1. a-InGaZnO4, O atom (bonded to 2 Ga and 2 Zn; to 2 Ga and 1 Zn without the defect; 3.80 Å from the defect) at interstitial H (charge +1; as a hydroxyl; nearest metals Zn at 2.3 Å, Zn at 2.6 Å, Zn at 2.6 Å, Zn at 2.7 Å and Ga at 2.8 Å): HSE06 on r2SCAN geometries (remark: such values missed their lab check; a learned potential made the glass) electric quadrupole coupling constant C_Q of the O-17 nucleus 1.66 MHz